ThSe(100) [Fm-3m] on top of MgB4(001) [Pnma] | r2SCAN+rVV10 | shortest interfacial contact distance 2.57 angstrom | interface dipole potential step ΔV -2.01 eV
VB(010) [Cmcm] on top of BaTiO3(100) [P4mm] | r2SCAN+rVV10 | shortest interfacial contact distance 1.86 angstrom | interface dipole potential step ΔV -0.466 eV
LaSeF(10-14) [P6_3/mmc] on top of Ge(100) [Fd-3m], lattice match 4 | r2SCAN+rVV10 | shortest interfacial contact distance 2.50 angstrom | interface dipole potential step ΔV -1.47 eV
TiAl3(101) [I4/mmm] on top of BaTiSi3O9(11-20) [P-6c2] | r2SCAN+rVV10 | shortest interfacial contact distance 1.82 angstrom | interface dipole potential step ΔV -0.211 eV
PtCoO2(01-12) [R-3m] on top of AgGaTe2(101) [I-42d] | r2SCAN+rVV10 | shortest interfacial contact distance 1.97 angstrom | interface dipole potential step ΔV 0.265 eV
P-6m2 NbN(10-10) on Cmcm CaPtO3(011), fit 2 | r2SCAN+rVV10 | shortest interfacial contact distance 1.99 angstrom | interface dipole potential step ΔV -0.208 eV
CoPt(001) [P4/mmm] on top of SnS2(0001) [P-3m1] | r2SCAN+rVV10 | shortest interfacial contact distance 2.15 angstrom | interface dipole potential step ΔV -1.15 eV
YbHg(110) [Pm-3m] on top of AlNbO4(110) [C2/m] | r2SCAN+rVV10 | shortest interfacial contact distance 2.30 angstrom | interface dipole potential step ΔV -0.442 eV
LiB3O5(100) [Pna2_1] on top of SiO2(10-10) [P3_221] | r2SCAN+rVV10 | shortest interfacial contact distance 1.35 angstrom
Nb2Se3(10-1) [P2_1/m] on top of Ag2SiS3(001) [P2_1/c] | r2SCAN+rVV10 | shortest interfacial contact distance 2.69 angstrom | interface dipole potential step ΔV -0.254 eV
Ta(110) [Im-3m] on top of SrGa4O7(001) [C2/c] | r2SCAN+rVV10 | shortest interfacial contact distance 2.07 angstrom | interface dipole potential step ΔV 1.64 eV
NbSe2(0001) [P6_3/mmc] on top of HfO2(111) [Fm-3m], lattice match 2 | r2SCAN+rVV10 | shortest interfacial contact distance 3.06 angstrom | interface dipole potential step ΔV -0.00620 eV
TiSi2(021) [Cmcm] on top of Si(110) [Fd-3m] | r2SCAN+rVV10 | shortest interfacial contact distance 2.29 angstrom | interface dipole potential step ΔV 0.121 eV
P63/mmc NiSb(10-11) on C2/m Al2O3(100) | r2SCAN+rVV10 | shortest interfacial contact distance 2.02 angstrom | interface dipole potential step ΔV 0.580 eV
RuO2(101) [P4_2/mnm] on top of Sr2Sn(101) [Pnma] | r2SCAN+rVV10 | shortest interfacial contact distance 2.18 angstrom | interface dipole potential step ΔV 2.41 eV
TaP(101) [I4_1md] on top of LuPO4(100) [I4_1/amd] | r2SCAN+rVV10 | shortest interfacial contact distance 2.17 angstrom | interface dipole potential step ΔV 0.516 eV
Co2AlSi2(01-11) [P-3m1] on top of BaO2(001) [I4/mmm] | r2SCAN+rVV10 | shortest interfacial contact distance 1.63 angstrom | interface dipole potential step ΔV 0.0580 eV
ThNi2(0001) [P6/mmm] on top of CsPbF3(100) [Pm-3m] | r2SCAN+rVV10 | shortest interfacial contact distance 2.26 angstrom | interface dipole potential step ΔV 0.274 eV
Cm AlGa3N4(010) [wurtzite (11-20)] on P3121 GeO2(10-10) | r2SCAN+rVV10 | shortest interfacial contact distance 1.75 angstrom
Fm-3m Cu(110) on F-43m GaN(110) | r2SCAN+rVV10 | shortest interfacial contact distance 1.96 angstrom | interface dipole potential step ΔV -0.310 eV
Ta2Se(001) [P4/nmm] on top of NiWO4(010) [P2/c] | r2SCAN+rVV10 | shortest interfacial contact distance 3.20 angstrom | interface dipole potential step ΔV -0.926 eV
Im-3m W(110) on P-4m2 CdZnTe2(100) [zincblende (110)] | r2SCAN+rVV10 | shortest interfacial contact distance 2.78 angstrom | interface dipole potential step ΔV 1.23 eV
Au(111) [Fm-3m] on top of YF3(010) [Pnma] | r2SCAN+rVV10 | shortest interfacial contact distance 2.68 angstrom | interface dipole potential step ΔV 0.403 eV
Im-3m Mo(110) on I41/amd ZrSiO4(100), fit 4 | r2SCAN+rVV10 | shortest interfacial contact distance 2.04 angstrom | interface dipole potential step ΔV 0.495 eV